Calculated properties

Co4CuAl5 in P4/mmm
functional: DFT-PBEsol
V/N: 11.6 Å³ per atom

RuCo₂NiAl₄ in P4/mmm
functional: SevenNet-0 (machine-learned potential)
B0: 190 GPa